Calculated properties

* Sb2Se2BrCl [Pm]: DFT (LDA) max. Γ phonon freq. (computed cell) 223.8 cm⁻¹, energy of mixing ΔE_mix (reference states: SbSeCl and SbSeBr, both in space group P3m1) 2.107 meV atom⁻¹
* Bi₂O₂S [Pnnm, no. 58], under 16 GPa: DFT (r2SCAN) max. Γ phonon freq. (computed cell) 599.4 cm⁻¹
* ZrTiS₄ [P1̄, no. 2]: DFT (PBEsol) max. Γ phonon freq. (computed cell) 405.2 cm⁻¹, energy of mixing ΔE_mix (reference states: TiS₂ and ZrS₂, both in space group P21/c) 14.17 meV atom⁻¹
* Li2ReBr4Cl2 [P-1]: r2SCAN+rVV10 (remark: not the ground state) max. Γ phonon freq. (computed cell) 312.2 cm⁻¹, largest on-site spin moment 2.082 μB, energy of mixing ΔE_mix (reference states: Li₂ReCl₆ and Li₂ReBr₆, both in space group R3̄) 3.801 meV atom⁻¹
* TeO2 [P42/mbc]: HSE06+D3(BJ) max. Γ phonon freq. (computed cell) 834.7 cm⁻¹
* In₂Ga₂Te₅Se [Cm, no. 8]: HSE06+D3(BJ) max. Γ phonon freq. (computed cell) 248.8 cm⁻¹, energy of mixing ΔE_mix (reference states: InGaSe₃ and InGaTe₃, both in space group Cmc21) 18.61 meV atom⁻¹
* RbKH₂Cl₄ [I422, no. 97]: DFT (r2SCAN) max. Γ phonon freq. (computed cell) 877.5 cm⁻¹, energy of mixing ΔE_mix (reference states: KHCl₂ and RbHCl₂, both in space group I4/mcm) 3.872 meV atom⁻¹
* Ta₂V₂WCr [P4mm, no. 99]: SevenNet-0 (machine-learned potential) max. Γ phonon freq. (computed cell) 266.4 cm⁻¹, energy of mixing ΔE_mix (reference states: Ta₄WCr and V₄WCr, both in space group P4/mmm) 13.95 meV atom⁻¹
* Mo3Ni [Pm-3n]: DFT (PBEsol) max. Γ phonon freq. (computed cell) 300.4 cm⁻¹, Poisson's ratio from the Hill-averaged bulk and shear moduli 0.313, longitudinal wave speed c_L in a polycrystal 6.452 km s⁻¹, S-wave velocity of the polycrystalline material 3.369 km s⁻¹, Debye temperature Θ_D from the average sound velocity 464.6 K
* Tl₂TaSI₅ [I4mm, no. 107]: hybrid DFT (HSE06) max. Γ phonon freq. (computed cell) 500.8 cm⁻¹
* ZnCdSe₂ [P4̄m2, no. 115]: DFT (PBEsol) max. Γ phonon freq. (computed cell) 201.2 cm⁻¹, energy of mixing ΔE_mix (reference states: ZnSe and CdSe, both in space group F4̄3m) 13.14 meV atom⁻¹
* ZrTiNi₂Ge₂ [R3m, no. 160]: DFT (r2SCAN) max. Γ phonon freq. (computed cell) 291.6 cm⁻¹